First-principles data

Calculations on SrAu$_2$SiTe$_4$ (I222, #23) with r2SCAN shifted to the HSE06 gap + spin-orbit coupling yield an index of refraction for a-polarized light (589 nm) of 4.16, a RI at 589 nm (along b) of 3.34 and a refractive index at 589 nm for light polarized along c of 3.72.
Calculations on bismuth tellurobromide (BiTeBr) (P6$_3$mc, #186) with r2SCAN shifted to the HSE06 gap + spin-orbit coupling yield a refractive index for 589 nm light polarised normal to the c axis of 3.76 and a refractive index at 589 nm for light polarized along c of 3.52.